First-principles data

* spinel HgAl2S4, (110) slab: r²SCAN surface energy 0.6 J/m2
* Ca-Ag-Bi compound CaAg2Bi2 (space group P4/nmm, No. 129), (111) slab: r²SCAN+rVV10 (remark: perhaps lowered by a distortion) surface energy 0.6 J/m2